First-principles data

MoO2 adsorbed on Mo(321) by detailed balance with unit sticking on r2SCAN+rVV10//rev-vdW-DF2 (remark: the same calculation in rev-vdW-DF2 missed its lab check on binding energies) -> desorption rate constant at 200 °C, log10(k/s⁻¹) -66.0, desorption rate constant at 300 °C, log10(k/s⁻¹) -51.3, desorption rate constant at 400 °C, log10(k/s⁻¹) -40.9
AlH2F adsorbed on Ru(0001) by detailed balance with unit sticking on optB88-vdW//rev-vdW-DF2 (remark: the same calculation in rev-vdW-DF2 missed its lab check on binding energies) -> desorption rate constant at 200 °C, log10(k/s⁻¹) -18.4, desorption rate constant at 300 °C, log10(k/s⁻¹) -12.3, desorption rate constant at 400 °C, log10(k/s⁻¹) -8.1
SiCl2F2 adsorbed on C49 TiSi2(021) with Si termination (a < c < b setting) by detailed balance with unit sticking on r2SCAN+rVV10//rev-vdW-DF2 (remark: the same calculation in rev-vdW-DF2 missed its lab check on binding energies) -> desorption rate constant at 200 °C, log10(k/s⁻¹) 13.3, desorption rate constant at 300 °C, log10(k/s⁻¹) 13.7, desorption rate constant at 400 °C, log10(k/s⁻¹) 14.0
HCHO on Rh(211) by detailed balance with unit sticking on RPBE//rev-vdW-DF2 (remark: the same calculation in rev-vdW-DF2 missed its lab check on binding energies) -> desorption rate constant at 200 °C, log10(k/s⁻¹) 8.3, desorption rate constant at 300 °C, log10(k/s⁻¹) 9.7, desorption rate constant at 400 °C, log10(k/s⁻¹) 10.7
CH2CHCCH adsorbed on the Co/Si-terminated CoSi2(110) surface by detailed balance with unit sticking on r2SCAN+rVV10//rev-vdW-DF2 (remark: the same calculation in rev-vdW-DF2 missed its lab check on binding energies) -> desorption rate constant at 200 °C, log10(k/s⁻¹) -13.1, desorption rate constant at 300 °C, log10(k/s⁻¹) -7.4, desorption rate constant at 400 °C, log10(k/s⁻¹) -3.5
WCl4 on W(110) by detailed balance with unit sticking on rev-vdW-DF2 (remark: this method missed its lab check on binding energies) -> desorption rate constant at 200 °C, log10(k/s⁻¹) -38.6, desorption rate constant at 300 °C, log10(k/s⁻¹) -28.6, desorption rate constant at 400 °C, log10(k/s⁻¹) -21.7
AlH2I adsorbed on Al/Ir-terminated IrAl(110) by detailed balance with unit sticking on optB88-vdW//rev-vdW-DF2 (remark: the same calculation in rev-vdW-DF2 missed its lab check on binding energies; a bond is so stretched that an adsorbate may be little more than its pieces) -> desorption rate constant at 200 °C, log10(k/s⁻¹) -19.3, desorption rate constant at 300 °C, log10(k/s⁻¹) -13.0, desorption rate constant at 400 °C, log10(k/s⁻¹) -8.7
CH2CHNH2 on a NiSi(010) surface terminated by both Ni and Si atoms (indexed with b < a < c) by detailed balance with unit sticking on rev-vdW-DF2 (remark: this method missed its lab check on binding energies) -> desorption rate constant at 200 °C, log10(k/s⁻¹) -5.6, desorption rate constant at 300 °C, log10(k/s⁻¹) -1.3, desorption rate constant at 400 °C, log10(k/s⁻¹) 1.7